First-principles data

OFR2 gives substitutional Bi on the Sn site (BiSn) (next to 2 S and 4 Se) in triclinic Pb$_{4}$Sn$_{2}$S$_{3}$Se$_{3}$ (space group #1) (substituted fraction x = 1/4) (remark: doubtful: it includes the strain energy of another functional's geometry) a substitutional energy of 0.57 eV.
DFT-r2SCAN predicts that substitutional Zr on the Nb site (ZrNb) (site 2 of 3) in orthorhombic Nb$_{5}$Cr (space group #65) (2.22% Zr doping) (remark: doubtful) has a density of states within about 0.4 eV of the Fermi energy of 1.192 states/eV per atom.